* Ni6HfSi4 (P-6m2, No. 187), Ni_{Si}⁰ (9-fold site), 33-atom simulation cell: r2SCAN average outward movement of the atoms coordinating the defect site 0.055 Å, largest atomic shift in the host crystal 0.061 Å
* TiMo6Co (C2/m), neutral Co-on-Mo antisite (next to 2 Co, 10 Mo and 2 Ti), 24-atom cell: r2SCAN average outward movement of the atoms coordinating the defect site -0.019 Å, largest atomic shift in the host crystal 0.054 Å
* ordered GaP0.875As0.125 (Fmm2, No. 42), V_{P}⁰ (site 2 of 3), 32-atom simulation cell: r2SCAN average outward movement of the atoms coordinating the defect site -0.145 Å, largest atomic shift in the host crystal 0.703 Å
* InPd5 (R32, No. 155), V_{In}⁰, 24-atom simulation cell: r2SCAN average outward movement of the atoms coordinating the defect site -0.044 Å, largest atomic shift in the host crystal 0.047 Å
* SnHgCu2Se2Te2 (Fmm2, No. 42), Se_{Te}⁰, 32-atom simulation cell: r2SCAN average outward movement of the atoms coordinating the defect site -0.126 Å, largest atomic shift in the host crystal 0.153 Å
* Al12MoW2Ti (Pmm2, No. 25), V_{Al}⁰ (site 1 of 8), 32-atom simulation cell: r2SCAN average outward movement of the atoms coordinating the defect site -0.008 Å, largest atomic shift in the host crystal 0.131 Å
* Al6As5Sb (Pm, No. 6), V_{Al}⁰ (site 2 of 6), 24-atom simulation cell: r2SCAN average outward movement of the atoms coordinating the defect site -0.037 Å, largest atomic shift in the host crystal 0.188 Å
* RhNb3 (P4/mmm, No. 123), V_{Nb}⁰ (next to 8 Nb), 32-atom simulation cell: r2SCAN average outward movement of the atoms coordinating the defect site -0.074 Å, largest atomic shift in the host crystal 0.075 Å
* FePd7 (Fm-3m), neutral Pd vacancy (next to 12 Pd), 32-atom cell: r2SCAN average outward movement of the atoms coordinating the defect site -0.044 Å, largest atomic shift in the host crystal 0.044 Å
* ordered Ba0.5Sr0.5Te (R3m, No. 160), Ba_{Sr}⁰, 28-atom simulation cell: r2SCAN average outward movement of the atoms coordinating the defect site 0.078 Å, largest atomic shift in the host crystal 0.081 Å
* Ga4HgAs4S (Cm, No. 8), V_{As}⁰ (site 4 of 4), 30-atom simulation cell: r2SCAN average outward movement of the atoms coordinating the defect site -0.186 Å, largest atomic shift in the host crystal 0.446 Å
* Nb3TaTi (P-1, No. 2), Ti_{Nb}⁰ (next to 4 Nb, 2 Ta and 2 Ti), 30-atom simulation cell: r2SCAN average outward movement of the atoms coordinating the defect site 0.022 Å, largest atomic shift in the host crystal 0.049 Å
* RuNb3 (P4/mmm, No. 123), V_{Ru}⁰, 32-atom simulation cell: r2SCAN average outward movement of the atoms coordinating the defect site -0.047 Å, largest atomic shift in the host crystal 0.051 Å
* ZnCd4Mg2Se7 (R3m, No. 160), V_{Se}⁰ (site 4 of 7), 42-atom simulation cell: r2SCAN average outward movement of the atoms coordinating the defect site -0.360 Å, largest atomic shift in the host crystal 0.573 Å
* L12 Pd3Mn (Pm-3m, No. 221), Pd_{Mn}⁰, 32-atom simulation cell: r2SCAN average outward movement of the atoms coordinating the defect site 0.006 Å, largest atomic shift in the host crystal 0.006 Å
* GaSc3O (Pm-3m, No. 221), Ga_{Sc}⁰, 40-atom simulation cell: r2SCAN average outward movement of the atoms coordinating the defect site 0.116 Å, largest atomic shift in the host crystal 0.132 Å
* ZnTiZr4 (Cmmm, No. 65), V_{Zr}⁰ (site 1 of 2), 36-atom simulation cell: r2SCAN average outward movement of the atoms coordinating the defect site -0.021 Å, largest atomic shift in the host crystal 0.315 Å
* Al3In4P4As3 (P1, No. 1), V_{As}⁰ (next to 3 Al and 1 In), 28-atom simulation cell: r2SCAN average outward movement of the atoms coordinating the defect site -0.119 Å, largest atomic shift in the host crystal 0.713 Å
* Pb4S2SeTe (P-1), neutral Se vacancy, 32-atom cell: r2SCAN average outward movement of the atoms coordinating the defect site -0.106 Å, largest atomic shift in the host crystal 0.410 Å
* Sc6Ge2PS3 (C2/m), neutral S-on-Ge antisite, 36-atom cell: r2SCAN average outward movement of the atoms coordinating the defect site 0.005 Å, largest atomic shift in the host crystal 0.037 Å
* ordered PtS0.2Se1.8 (P3m1, No. 156), V_{Se}⁰ (site 7 of 9), 45-atom simulation cell: r2SCAN+D3(BJ) average outward movement of the atoms coordinating the defect site 0.010 Å, largest atomic shift in the host crystal 0.135 Å
* Co9MoTa2 (P-3m1, No. 164), V_{Ta}⁰, 36-atom simulation cell: r2SCAN average outward movement of the atoms coordinating the defect site -0.064 Å, largest atomic shift in the host crystal 0.069 Å
* NbLi7O6 (R3, No. 146), V_{Li}⁰ (site 2 of 3), 28-atom simulation cell: r2SCAN average outward movement of the atoms coordinating the defect site 0.151 Å, largest atomic shift in the host crystal 0.435 Å
* ordered Sn0.4375Ge0.4375Si0.125 (P3m1, No. 156), V_{Ge}⁰ (site 3 of 7), 48-atom simulation cell: r2SCAN average outward movement of the atoms coordinating the defect site -0.380 Å, largest atomic shift in the host crystal 0.403 Å
* Sn2Ir3Sc2 (R3m, No. 160), Sn_{Ir}⁰ (site 2 of 3), 28-atom simulation cell: r2SCAN average outward movement of the atoms coordinating the defect site 0.091 Å, largest atomic shift in the host crystal 0.162 Å
* Zn3S2Te (Imm2, No. 44), V_{Zn}⁰ (next to 2 S and 2 Te), 30-atom simulation cell: HSE06 average outward movement of the atoms coordinating the defect site -0.257 Å, largest atomic shift in the host crystal 0.596 Å
* ZrHfSe3Te (P-3m1, No. 164), V_{Zr}⁰, 36-atom simulation cell: r2SCAN+D3(BJ) average outward movement of the atoms coordinating the defect site 0.338 Å, largest atomic shift in the host crystal 0.835 Å
* AgCsSe4 (P2_12_12_1, No. 19), V_{Se}⁰ (next to 2 Ag and 1 Se), 24-atom simulation cell: r2SCAN average outward movement of the atoms coordinating the defect site -0.570 Å, largest atomic shift in the host crystal 2.182 Å
* GaPdRhMg (F-43m, No. 216), Ga_{Pd}⁰, 32-atom simulation cell: r2SCAN average outward movement of the atoms coordinating the defect site 0.048 Å, largest atomic shift in the host crystal 0.048 Å
* Ga2CuRh2MnTi2 (P-4m2, No. 115), Mn_{Ga}⁰, 32-atom simulation cell: r2SCAN average outward movement of the atoms coordinating the defect site 0.006 Å, largest atomic shift in the host crystal 0.026 Å
* Pt2S2SeTe (P3m1, No. 156), V_{Se}⁰ (site 1 of 2), 36-atom simulation cell: r2SCAN+D3(BJ) average outward movement of the atoms coordinating the defect site -0.014 Å, largest atomic shift in the host crystal 0.075 Å
* Zn3Mg4 (R-3, No. 148), V_{Zn}⁰, 28-atom simulation cell: r2SCAN (remark: doubtful: the result may have an error that comes from the set-up or the analysis) average outward movement of the atoms coordinating the defect site -0.027 Å